Compound; Symmetry; Method; CBM effective mass [m_e]
monoclinic MgZn3SeTe2S; Pm; WC; 0.10